TiTaN2 (P4/mmm) was studied in GGA-PBEsol (remark: doubtful), where its mean Fermi velocity equals 8.102 10⁵ m/s.
Within PW91, Li4SrSe2Br2 (P4/mmm) (+0.75% uniaxial strain along [110]) is found to have a computed band gap of 2.74 eV.
Within GGA-PBEsol, Li2GeO3 (Cmc21) ((001) biaxial strain, ε = -0.8%) is found to have a longest distance from Li to its first shell of neighbours of 2.108 Å and a strain normal to the (001) plane of 0.578 %.
Within GGA-PBE, Te2MoO9 (P-3m1) (at a pressure of 10 GPa) is found to have a volume of 13.2 Å³/atom.
Within HSE, Li6CoO4 (P42/nmc) is found to have a computed band gap of 4.03 eV.
W3MoS4Se4 (Pm) (uniaxial strain ε = -1.5% along [010]) was studied in PBE+D3(BJ), where its volume equals 18.4 Å³/atom.
ordered Zr0.25Ti0.75O2 (P1) ((001) biaxial strain, ε = -1%) was studied in GGA-PBE, where its volume equals 12.3 Å³/atom.
NbRu2Al (P4/mmm) (under +2.25% shear between [110] and [001]) was studied in DFT-LDA, where its lowest optical phonon at the zone centre (negative if imaginary) equals 159.6 cm⁻¹.
Hf4TiWSi2O16 (P-4m2) was studied in PET-OMat-S (machine-learned potential), where its lowest optical phonon at the zone centre (negative if imaginary) equals 30.38 cm⁻¹.
MnFePtNi (Pmmm) ((010) biaxial strain, ε = +1.6%) was studied in GGA-PBE, where its magnetic moment equals 1.77 μB/atom.
Within revPBE, orthorhombic tridymite (SiO2) (C2221) (remark: doubtful) is found to have a hole mass (harmonic mean over directions) of 2.401 m_e.
Cu3Ge (P-6m2) ((0001) biaxial strain, ε = -1.5%) was studied in GGA-PBE, where its volume equals 13.3 Å³/atom.